Calculated properties

At the r²SCAN level, AgAlF5Tl [No. 38] shows a ΔHf of -2.63 eV per atom.
At the r²SCAN level, BaCoF4 [No. 121] shows a ΔHf of -3.10 eV per atom.
Measurements on Ag2SO4 (Fddd) find a formation enthalpy of -170.5 kcal/mol (298 K). According to r2SCAN+rVV10, disilver sulfate (Ag2SO4) [No. 70] has a ΔHf of -1.01 eV per atom.
According to PBEsol, HfMnP [P-62m] has a ΔHf of -1.06 eV per atom.
According to r²SCAN, Ni2Pd2Be [I4/mmm] has a ΔHf of -0.23 eV per atom.
At the r²SCAN level, B2Ir4Pt [No. 164] shows a ΔHf of -0.15 eV per atom.
According to r²SCAN, InTe4Tl3 [No. 121] has a ΔHf of -0.38 eV per atom.
According to PBE, LiMg2N3Sr2 [No. 194] has a ΔHf of -0.56 eV per atom.
According to r2SCAN+rVV10, C2N2Si3Zn [No. 115] has a ΔHf of -0.61 eV per atom.
According to r²SCAN, HgKRbS2 [No. 129] has a ΔHf of -1.01 eV per atom.
According to r²SCAN, B2CdNi2 [No. 65] has a ΔHf of -0.09 eV per atom.
According to r2SCAN+D4, trifluoroarsine (AsF3) [No. 62] has a ΔHf of -2.28 eV per atom.
At the r²SCAN level, HfZrO4 [P21] shows a ΔHf of -3.77 eV per atom.
According to PBE, B2CrMo2 [No. 127] has a ΔHf of -0.46 eV per atom.
At the r²SCAN level, B2HfIr2 [No. 70] shows a ΔHf of -0.57 eV per atom.
At the PBE level, Tl3TaSe4 [I-43m] shows a ΔHf of -0.60 eV per atom.
According to r²SCAN, Mo3Se3I [R-3] has a ΔHf of -0.59 eV per atom.
According to r²SCAN, AgIn [No. 62] has a ΔHf of -0.03 eV per atom.
According to r²SCAN, strontium silicofluoride (SrSiF6) [No. 36] has a ΔHf of -3.79 eV per atom.
At the r²SCAN level, MgMnPt2 [No. 139] shows a ΔHf of -0.81 eV per atom.
At the r2SCAN+U level, CoFeO4Sr [No. 9] shows a ΔHf of -1.93 eV per atom.
As measured, Mo2C (phase not stated) has a formation enthalpy of -10.9 kcal/mol, or -0.158 eV/atom (298 K). At the r²SCAN level, molybdenum hemicarbide (Mo2C) [No. 164] shows a ΔHf of -0.07 eV per atom.
According to PBE, Ba2CsN2O8TaW2 [No. 123] has a ΔHf of -2.19 eV per atom.
According to r2SCAN+U+rVV10, AgBr6MnRu [No. 149] has a ΔHf of -0.67 eV per atom.
At the PBE level, As2Cs2GaNa [No. 72] shows a ΔHf of -0.51 eV per atom.
According to PBE, elpasolite AlH6LiNa2 has a ΔHf of -0.22 eV per atom.
According to r²SCAN, Mg2GeO4 [Fd-3m] has a ΔHf of -2.58 eV per atom.
At the r²SCAN level, silver orthovanadate (Ag3VO4) [No. 5] (NSP calculation) shows a ΔHf of -1.21 eV per atom.
Experiment gives BaH2 (Pnma) a formation enthalpy of -171.2 kJ/mol (298 K). At the r2SCAN+rVV10 level, barium dihydride (BaH2) [No. 129] shows a ΔHf of -0.64 eV per atom.
At the PBE level, Na7Bi3 [I4/m] shows a ΔHf of -0.33 eV per atom.
At the HSE06 level, Cl4Cs2Ti [No. 63] shows a ΔHf of -2.01 eV per atom.
According to PBE, AuSiU [No. 62] has a ΔHf of -0.26 eV per atom.